Computed values

Crystal & Symmetry & Theory & Atomic volume [Å3/atom] \\
\hline
BiCaI$_6$K & P312 & GGA-PBEsol & 45.0 \\
Al$_9$MoNbTa & Fmm2 & r²SCAN & 15.4 \\
chalcopyrite As$_2$GeMg & - & r²SCAN & 24.6 \\
HfSiTi & P-62m & PET-OMat-S (machine-learned potential) & 17.3 \\